Simulation summary

HfSi (space group P6₃/mmc, #194) / hybrid DFT (HSE06) (remark: doubtful: it includes the strain energy of another functional's geometry) / energy relative to the Cmcm structure 685.2 meV/atom